Calculations on the water-solvated [In(OH)3(H2O)3] complex (octahedral, S = 0) with ωB97M-V/SMD//B3LYP-D4 with no outer waters yield a lowest In–OH WBI of 0.52, a largest In–hydroxide Wiberg bond order of 0.54, a minimum indium–water Wiberg bond index of 0.20 and a max. WBI(In–OH2) of 0.22.